DFT results

Cs2Pd (Fm-3m, No. 225); DFT-PBEsol; magnetic moment per atom: 0.00 μ_B/atom